We ran DFT-r2SCAN on the (112) surface of Co6GaSn [P4/mmm] and found that its work function is 4.78 eV. When the Ag(111)/YAlO3(001) interface is calculated with r2SCAN+rVV10, the interface distance d_int is 2.21 Å. When the Rh(001)/LaInO3(100) interface is calculated with r2SCAN+rVV10, the interface distance d_int is 1.51 Å. When monolayer PtTe2 on Ti(10-10) is calculated with r2SCAN+rVV10 (remark: the sheet didn't stay whole), the unrelaxed separation energy per unit area is 3.45 J/m2, the vertical distance between the monolayer and the surface is 1.66 Å, the contact work function is 3.96 eV and the vacuum level with the sheet relative to that without it is 0.736 eV. When the Pt(111)/Y2SiO5(−111) interface is calculated with r2SCAN+rVV10 (remark: this method failed a lab check: a work of adhesion's change between two substrates), the work of separation (WoS) is 1.21 J/m2, the adhesion work (no more than twice the surface energy of the metal) is 1.21 J/m2 and the angle of contact is 115 °. We ran r2SCAN+rVV10 on C2/m Ni3Sn4(100) on Pnma Ca2Sn(001) and found that its shortest interatomic distance across the interface is 2.55 Å and its interface dipole (ID) is 1.30 eV. When the Pb(001)/CaO(001) interface is calculated with r2SCAN+rVV10 (remark: this method failed a lab check: a work of adhesion's change between two substrates), the work of separation (WoS) is 0.420 J/m2, the adhesion work (no more than twice the surface energy of the metal) is 0.420 J/m2 and the angle of contact is 95.7 °. We ran r2SCAN+rVV10 on tetragonal Ba2PbO4(001) deposited on SiO2(001) (P4_12_12) and found that its shortest interatomic distance across the interface is 1.61 Å. We ran r2SCAN+rVV10 with HSE06 band edges on a cubic Si(110)/orthorhombic GdAlO3(001) stack (remark: 4f levels left out) and found that its valence band discontinuity ΔE_v (positive if higher in the film) is 4.43 eV and its conduction band discontinuity ΔE_c (positive if higher in the film) is -1.29 eV. As measured, the interface of Si with GdAlO3 (hexagonal) has a conduction band offset of 2.1 eV (GdAlO3's edge is the higher, film, internal photoemission). When trigonal Rb2PtC2(11-20) deposited on trigonal La2O3(0001), coincidence cell 3 is calculated with r2SCAN+rVV10, the work of interfacial separation is 0.665 J/m2, the shortest interatomic distance across the interface is 2.83 Å and the interface dipole (ID) is -1.31 eV. When bilayer Sr2CuO2I2 is calculated with r2SCAN+rVV10 (remark: this method failed a lab check: normal stiffness), the normal stiffness per unit area is 33.2 GPa/nm. When TiO2(100) (P4_2/mnm) deposited on tetragonal KN3(101) is calculated with r2SCAN+rVV10, the work of interfacial separation is 0.607 J/m2, the shortest interatomic distance across the interface is 2.11 Å and the interface dipole (ID) is 1.10 eV. We ran r2SCAN+rVV10 with HSE06 band edges on face-centered cubic Pt(110)/tetragonal AgGaSe2(101), coincidence cell 3 (remark: this method failed a lab check: a barrier's change between two metals on one substrate) and found that its electron barrier height is 0.567 eV and its hole barrier height is 0.822 eV. We ran r2SCAN+rVV10 with HSE06 band edges on a cubic SrO(100)/monoclinic La2SiO5(100) stack and found that its valence band discontinuity ΔE_v (positive if higher in the film) is 1.20 eV and its conduction band discontinuity ΔE_c (positive if higher in the film) is -0.266 eV. We ran r2SCAN+rVV10 with HSE06 band edges on a cubic CaF2(111)/orthorhombic Ca3SiO(110) stack, coincidence cell 3 and found that its valence band discontinuity ΔE_v (positive if higher in the film) is -7.81 eV and its conduction band discontinuity ΔE_c (positive if higher in the film) is 1.13 eV. We ran r2SCAN+rVV10 on cubic CdTe(110) deposited on cubic ScPtSb(110) and found that its work of interfacial separation is 1.40 J/m2, its shortest interatomic distance across the interface is 2.78 Å and its interface dipole (ID) is -0.176 eV. When 1L arsenene/Tl(10-10) is calculated with r2SCAN+rVV10 with HSE06 band edges (remark: this method failed a lab check: a barrier's change between two contacts, against spectra), the electron barrier height is 0.499 eV and the hole barrier height is 1.61 eV. We ran r2SCAN+rVV10 with HSE06 band edges on a rhombohedral NaErS2(0001)/anosovite-type Ta3N5(001) stack (remark: 4f levels left out) and found that its valence band discontinuity ΔE_v (positive if higher in the film) is -0.710 eV and its conduction band discontinuity ΔE_c (positive if higher in the film) is 0.194 eV. We ran r2SCAN+rVV10 with HSE06 band edges on face-centered cubic Au(111)/tetragonal PtS(101) (remark: this method failed a lab check: a barrier's change between two metals on one substrate) and found that its electron barrier height is 0.705 eV and its hole barrier height is 0.861 eV. When orthorhombic Cu2SnTe3(010) deposited on tetragonal PrOBr(001) is calculated with r2SCAN+rVV10, the shortest interatomic distance across the interface is 3.47 Å and the interface dipole (ID) is 0.0821 eV. When cubic CoAl(110) deposited on cubic CuBr(110) is calculated with r2SCAN+rVV10 (remark: this method failed a lab check: work of separation), the work of interfacial separation is 1.62 J/m2. We ran r2SCAN+rVV10 with HSE06 band edges on a triclinic HfZrO4(001) [baddeleyite (001)]/ferroelectric orthorhombic HfO2(100) stack and found that its valence band discontinuity ΔE_v (positive if higher in the film) is 0.0302 eV and its conduction band discontinuity ΔE_c (positive if higher in the film) is -0.642 eV. We ran r2SCAN+rVV10 on fcc Ni(100) deposited on cubic CaO(100) and found that its shortest interatomic distance across the interface is 2.14 Å and its interface dipole (ID) is 3.12 eV. When a tetragonal Sm2O2Te(101)/orthorhombic SrZnO2(100) stack is calculated with r2SCAN+rVV10 with HSE06 band edges (remark: 4f levels left out), the valence band discontinuity ΔE_v (positive if higher in the film) is 1.73 eV and the conduction band discontinuity ΔE_c (positive if higher in the film) is -0.0995 eV. We ran r2SCAN+rVV10 on orthorhombic MoO3(100) deposited on orthorhombic Na2S5(011) and found that its work of interfacial separation is 0.278 J/m2, its shortest interatomic distance across the interface is 2.47 Å and its interface dipole (ID) is 1.95 eV. We ran r2SCAN+rVV10 with HSE06 band edges on a cubic InSb(110)/tetragonal AlInAs2(112) [zincblende (110)] stack and found that its valence band discontinuity ΔE_v (positive if higher in the film) is 0.420 eV and its conduction band discontinuity ΔE_c (positive if higher in the film) is -0.890 eV. When a wolframite-type ZnWO4(110)/monoclinic Mg3P2O8(011) stack, coincidence cell 2 is calculated with r2SCAN+rVV10 with HSE06 band edges, the valence band discontinuity ΔE_v (positive if higher in the film) is -0.719 eV and the conduction band discontinuity ΔE_c (positive if higher in the film) is -3.62 eV. We ran r2SCAN+rVV10 on monoclinic Ni5Ge3(001) deposited on rhombohedral NiS(11-20) and found that its work of interfacial separation is 2.31 J/m2, its shortest interatomic distance across the interface is 2.12 Å and its Φ(film) − Φ(substrate) is -0.916 eV. When Mg2PN3 [Cmc2_1] is calculated with an optimally tuned hybrid (PBE-based), the offset of the lowest direct gap above the band gap, calculated with the optimally tuned hybrid is 0.73 eV, the tuned short-range exact-exchange admixture is 28.9 % and the mean-square spread of the Wannier orbital chosen for optimal tuning is 1.32 Å². When the Ir(111)/Sn-terminated SrSnO3(010) interface is calculated with r2SCAN+rVV10 (remark: this method failed a lab check: a work of adhesion's change between two substrates), the work of separation (WoS) is 2.13 J/m2, the adhesion work (no more than twice the surface energy of the metal) is 2.13 J/m2 and the angle of contact is 106 °. We ran r2SCAN+rVV10 on P4/mmm MnPt(110) on Pm-3m MgPd(110) and found that its work of interfacial separation is 2.90 J/m2, its shortest interatomic distance across the interface is 2.56 Å and its Φ(film) − Φ(substrate) is 0.526 eV. When a cubic PbTiO3(110)/cubic AlP(110) stack, coincidence cell 2 is calculated with r2SCAN+rVV10 with HSE06 band edges, the valence band discontinuity ΔE_v (positive if higher in the film) is -1.51 eV and the conduction band discontinuity ΔE_c (positive if higher in the film) is -1.07 eV.